DFT results

[DFT-HSE06] BaZnPH (P3m1): calculated band gap = 2.1 eV
[vdW-DF3-opt1] BeZnS2 (Pmc21): volume = 17 Å³ per atom
[MS0] TaVN2 (P-6): volume = 10 Å³ per atom
[MACE-MPA-0 (machine-learned potential)] ZnHfO3 (R3c) (remark: doubtful): volume = 12 Å³ per atom
[DFT-PBEsol] In4BSb5 (R3m) (remark: without LO-TO splitting): top optical phonon = 520 cm⁻¹
[DFT-r2SCAN] FeZn2 (Cmcm): lattice constant a = 2.613 Å, lattice constant b = 14.16 Å, lattice constant c = 4.234 Å, density = 7.912 g/cm³, mean distance to the nearest neighbour = 2.563 Å
[PET-OMat-S (machine-learned potential)] Rb2K2SeS (Pmn21), (010) in-plane biaxial strain of -0.5%: volume = 35 Å³ per atom
[PBEsol+SOC] TiZnAl2 (I4/mmm): density of states within about 0.2 eV of the Fermi level = 0.827 states/eV per atom, mean Fermi velocity = 3.750 10⁵ m/s